Computed values

compound  symmetry  theory  result
Li2HgGeO4  I-42m  DFT (r2SCAN)  magnetic moment per atom 0.0 μB/atom
Cs3KAu4 intermetallic  Im-3m  r²SCAN+rVV10  magnetic moment per atom 0.0 μB/atom
CaMg3Hg4 intermetallic  Im-3m  DFT (r2SCAN)  magnetic moment per atom 0.0 μB/atom
TlGeSbO6  P312  r²SCAN, averaged at 300 K  direction-averaged hole mass 4.10 m_0